First-principles data

Calculations on SiMe3Cl adsorbed on a free monolayer of MoS2, with one top S in 16 missing (coverage 0.72 per nm², intact) with r2SCAN+rVV10 yield a shortest nonbonded H···S distance between adsorbate H and surface S of 2.99 Å and a maximum change in Si–Cl bond length upon adsorption of 0.010 Å.